[DFT-r2SCAN] TiMo7 (R-3m): field gradient Vzz (Ti) = 0.92 ×10²¹ V/m², field gradient's asymmetry (Ti) = 0.00, quadrupole coupling size (Ti) = 5.52 MHz, highest NQR line (Ti) = 1.18 MHz
[r2SCAN+rVV10] K2BaSrBr6 (P21/c): field gradient Vzz (K) = -1.14 ×10²¹ V/m², field gradient's asymmetry (K) = 0.77, quadrupole coupling size (K) = 1.67 MHz, highest NQR line (K) = 0.913 MHz, field gradient Vzz (Ba) = -1.62 ×10²¹ V/m², field gradient's asymmetry (Ba) = 0.62
[r2SCAN+U+rVV10] copper zinc chloride CuZn2Cl6 (C2/c, No. 15): field gradient Vzz (Cu) = -16.2 ×10²¹ V/m², field gradient's asymmetry (Cu) = 0.07, quadrupole coupling size (Cu) = 86.4 MHz, highest NQR line (Cu) = 43.2 MHz, field gradient Vzz (Zn) = 1.86 ×10²¹ V/m², field gradient's asymmetry (Zn) = 0.40
[DFT-r2SCAN] Cu3SbSe4 (P-43m): field gradient Vzz (Cu) = 2.26 ×10²¹ V/m², field gradient's asymmetry (Cu) = 0.00, quadrupole coupling size (Cu) = 12.0 MHz, highest NQR line (Cu) = 6.02 MHz, field gradient Vzz (Sb) = 0.00 ×10²¹ V/m², field gradient Vzz (Se) = 34.5 ×10²¹ V/m²
[DFT-r2SCAN] Rh2HfAl (P4/mmm): field gradient Vzz (Rh) = -2.30 ×10²¹ V/m², field gradient's asymmetry (Rh) = 0.00, field gradient Vzz (Hf) = 2.40 ×10²¹ V/m², field gradient's asymmetry (Hf) = 0.00, quadrupole coupling size (Hf) = 196 MHz, highest NQR line (Hf) = 42.0 MHz
[DFT-r2SCAN] lanthanum magnesium palladium silicide LaMgPdSi2 (I-4m2, No. 119): field gradient Vzz (La) = 4.03 ×10²¹ V/m², field gradient's asymmetry (La) = 0.00, quadrupole coupling size (La) = 20.1 MHz, highest NQR line (La) = 4.30 MHz, field gradient Vzz (Mg) = -0.47 ×10²¹ V/m², field gradient's asymmetry (Mg) = 0.00
[r2SCAN+U] potassium thallium plutonium oxide K2TlPu3O12 (R-3m, No. 166): field gradient Vzz (K) = -0.58 ×10²¹ V/m², field gradient's asymmetry (K) = 0.00, quadrupole coupling size (K) = 0.839 MHz, highest NQR line (K) = 0.419 MHz, field gradient Vzz (Tl) = -5.89 ×10²¹ V/m², field gradient's asymmetry (Tl) = 0.00
[r2SCAN+rVV10] potassium thallium lead chloride KTl2PbCl5 (Cmc21, No. 36): field gradient Vzz (K) = -2.43 ×10²¹ V/m², field gradient's asymmetry (K) = 0.88, quadrupole coupling size (K) = 3.55 MHz, highest NQR line (K) = 1.99 MHz, field gradient Vzz (Pb) = 5.37 ×10²¹ V/m², field gradient's asymmetry (Pb) = 0.52